Calculated properties

MnSi2 (manganese disilicide) (#139); r²SCAN; compression modulus: 204 GPa
CaLa3Pt2 (Pmc21); r²SCAN; compression modulus: 51 GPa
Al5As3Ga3P5 (#8); PBEsol; compression modulus: 80 GPa
Au4Cu4Sn (#87); PBEsol; compression modulus: 136 GPa
CdPbRb2 (#63); PET-OMat-S (machine-learned potential); compression modulus: 10 GPa
AgAu3Cd2O8 (#2); MACE-MPA-0 (machine-learned potential); compression modulus: 98 GPa
CsF8Rb3 (#71); r²SCAN; compression modulus: 23 GPa
AlMgZn (#189); PET-OMAD-S (machine-learned potential); compression modulus: 61 GPa
AsF2N (#36); PBEsol+D3(BJ); compression modulus: 28 GPa
CuPt3Y2 (#194); SevenNet-l3i5 (machine-learned potential); compression modulus: 137 GPa
Ni4Pt5 (#139); MEAM (force field); compression modulus: 239 GPa
Co2Ni3Pd (#12); PBEsol; compression modulus: 225 GPa
Pd3Mg (Fmmm); PET-OMAD-S (machine-learned potential); compression modulus: 156 GPa
Ba2O8Sn3 (#12); MACE-MPA-0 (machine-learned potential); compression modulus: 92 GPa
AlRu3Ta4 (#123); PET-OMAD-S (machine-learned potential); compression modulus: 213 GPa
AlPt2Y (#194); MACE-MPA-0 (machine-learned potential); compression modulus: 117 GPa
BeS4Zn3 (#215); r²SCAN; compression modulus: 83 GPa
CdGa2GeN4 (#121); r²SCAN; compression modulus: 180 GPa
Cd2ZnS2Se (Cmc21); MACE-MPA-0 (machine-learned potential); compression modulus: 52 GPa
Al2As7Ga6Sb (#8); PET-OMAD-S (machine-learned potential); compression modulus: 62 GPa
GaSi2GeC3N (Pm); PET-OMAD-S (machine-learned potential); compression modulus: 198 GPa
CrNb (#221); PBEsol; compression modulus: 223 GPa
BaCu2EuGa4 (#38); PBEsol; compression modulus: 57 GPa
Bi4O4Se3 (#38); SevenNet-l3i5 (machine-learned potential); compression modulus: 75 GPa